Computed values

[DFT (PBEsol)] MnFeCo2Ni4 (No. 25), (001) in-plane biaxial strain of +1.5%: first-shell Ni bond distance (max.) = 2.501 angstrom, strain along the (001) plane normal = -1.673 %
[DFT (PBE)] Ni2Cu3Al (No. 6), (001) in-plane biaxial strain of +1.2%: first-shell Ni bond distance (max.) = 2.658 angstrom, strain along the (001) plane normal = -0.843 %
[DFT (PBE)] Ag2Cu3NiSn2 (No. 6), -1.5% axial strain in the [010] direction: first-shell Ni bond distance (max.) = 3.169 angstrom, average strain perpendicular to the loading direction = 0.739 %
[DFT (PBEsol)] NiAuSn8 (No. 21), (100) in-plane biaxial strain of -1.2%: first-shell Ni bond distance (max.) = 2.700 angstrom, strain along the (100) plane normal = 0.893 %
[DFT (PBE)] CoNiCuSn (No. 11), -0.75% axial strain in the [001] direction: first-shell Ni bond distance (max.) = 2.957 angstrom, average strain perpendicular to the loading direction = 0.263 %
[DFT (PBEsol)] Fe7Co5Ni2 (No. 10), +2% axial strain in the [001] direction: first-shell Ni bond distance (max.) = 2.794 angstrom, average strain perpendicular to the loading direction = -0.857 %
[DFT (PBE)] YHfCoNi (No. 26), +1.6% axial strain in the [100] direction: first-shell Ni bond distance (max.) = 2.818 angstrom, average strain perpendicular to the loading direction = -0.749 %
[DFT (PBEsol)] PdCo2Ni (P21/m), -1% biaxial strain in the (100) plane: first-shell Ni bond distance (max.) = 2.624 angstrom, strain along the (100) plane normal = 0.868 %
[DFT (PBEsol)] Fe4Ni (Fmmm), +1% biaxial strain in the (001) plane: first-shell Ni bond distance (max.) = 2.437 angstrom, strain along the (001) plane normal = -0.815 %
[DFT (PBE)] Fe2PtNi5 (No. 47), (001) in-plane biaxial strain of -2%: first-shell Ni bond distance (max.) = 2.615 angstrom, strain along the (001) plane normal = 2.270 %
[r2SCAN meta-GGA] NiCu3 (No. 65), at 3 GPa: first-shell Ni bond distance (max.) = 2.867 angstrom, ΔV/V = -1.620 %
[DFT (PBE)] Pd3NiGe2Si2 (No. 6), -1.5% axial strain in the [100] direction: first-shell Ni bond distance (max.) = 2.473 angstrom, average strain perpendicular to the loading direction = 0.531 %
[DFT (PBE)] CoPt4Ni3Si8 (No. 6) (remark: doubtful: the result may have an error that comes from the set-up or the analysis): first-shell Ni bond distance (max.) = 2.780 angstrom
[r2SCAN meta-GGA] Co3Ni2Si10 (No. 71), (001) in-plane biaxial strain of -1%: first-shell Ni bond distance (max.) = 2.355 angstrom, strain along the (001) plane normal = 0.753 %
[DFT (PBEsol)] Ru5Ni3 (No. 25), (001) in-plane biaxial strain of -1.2%: first-shell Ni bond distance (max.) = 2.663 angstrom, strain along the (001) plane normal = 1.064 %
[DFT (PBEsol)] PdNiGeSi (No. 31): first-shell Ni bond distance (max.) = 2.927 angstrom
[DFT (PBE)] Co3NiSi8 (No. 47): first-shell Ni bond distance (max.) = 2.356 angstrom
[DFT (PBEsol)] ordered NiGe0.25Si0.75 (No. 6), (001) in-plane biaxial strain of -1.2%: first-shell Ni bond distance (max.) = 2.750 angstrom, strain along the (001) plane normal = 1.353 %
[DFT (PBE)] Mn7FeNi8 (No. 69), +1% axial strain in the [100] direction: first-shell Ni bond distance (max.) = 3.057 angstrom, average strain perpendicular to the loading direction = -0.460 %
[DFT (PBE)] Pt2Ni2GeSi3 (Pm), -0.8% biaxial strain in the (100) plane: first-shell Ni bond distance (max.) = 2.940 angstrom, strain along the (100) plane normal = 0.709 %
[DFT (PBEsol)] FeNiB2 (No. 31), (001) in-plane biaxial strain of -1%: first-shell Ni bond distance (max.) = 2.149 angstrom, strain along the (001) plane normal = 0.847 %
[DFT (PBEsol)] NiCuAl2 (No. 44), +1% axial strain in the [001] direction: first-shell Ni bond distance (max.) = 2.816 angstrom
[DFT (PBEsol)] ordered NiP0.5As0.5 (No. 12), at 4 GPa: first-shell Ni bond distance (max.) = 2.571 angstrom, ΔV/V = -2.246 %
[DFT-LDA] CoPt7Ni6 (No. 12), +1% axial strain in the [001] direction: first-shell Ni bond distance (max.) = 2.684 angstrom, average strain perpendicular to the loading direction = -0.368 %
[DFT (PBE)] Fe2Co3Ni3 (Pmmm), +1.5% biaxial strain in the (001) plane: first-shell Ni bond distance (max.) = 2.534 angstrom, strain along the (001) plane normal = -1.683 %
[DFT (PBEsol)] FeCoNi2 (No. 47), (001) in-plane biaxial strain of -1%: first-shell Ni bond distance (max.) = 2.499 angstrom, strain along the (001) plane normal = 0.601 %
[DFT (PBEsol)] FeCoNi (No. 38): first-shell Ni bond distance (max.) = 2.504 angstrom
[DFT (PBEsol)] TiPt2NiSi4 (No. 6), (010) in-plane biaxial strain of -1%: first-shell Ni bond distance (max.) = 2.474 angstrom, strain along the (010) plane normal = 1.391 %
[DFT (PBEsol)] Pt2NiCu3 (Cm), -1% biaxial strain in the (001) plane: first-shell Ni bond distance (max.) = 2.817 angstrom, strain along the (001) plane normal = 0.792 %
[DFT (PBE)] PtNi3 (C2/m), +1% uniaxial strain along [001]: first-shell Ni bond distance (max.) = 2.627 angstrom, average strain perpendicular to the loading direction = -0.299 %
[DFT (PBEsol)] PdNiSi2 (No. 26): first-shell Ni bond distance (max.) = 2.432 angstrom
[DFT (PBE)] B31 nickel monosilicide, -1% axial strain in the [001] direction: first-shell Ni bond distance (max.) = 2.693 angstrom, average strain perpendicular to the loading direction = 0.298 %